DFT results

| crystal | space group | system | theory | remark | fault energy [mJ/m²] |
|---|---|---|---|---|---|
| ZnTe | F-43m, cubic | ISF lying in the (111) plane | LDA on r2SCAN geometries | - | 24.3 |
| GaAs | F-43m, cubic | coherent twin interface on the (111) plane, rotation twin, p = 10×10²⁰ cm⁻³ | HSE06 on r2SCAN geometries | not checked against measurements; the cell has little or no gap | 20.0 |
| InP | F-43m, cubic | ISF lying in the (111) plane, n-type, carrier concentration 2×10²⁰ cm⁻³ | PBEsol on r2SCAN geometries | not checked against measurements | 21.1 |
| SiC | F-43m, cubic | ISF lying in the (111) plane, 2% biaxial compressive strain in the plane | HSE06 on r2SCAN geometries | not checked against measurements | -11.9 |
| GaN | P63mc, hexagonal | (0001) I2 intrinsic stacking fault, biaxially stretched by 2% in the plane | HSE06 on r2SCAN geometries | not checked against measurements | 85.3 |
| BN | P63mc, hexagonal | IDB*-type inversion domain boundary on the (10-10) plane | HSE06 on r2SCAN geometries | not checked against measurements | 793 |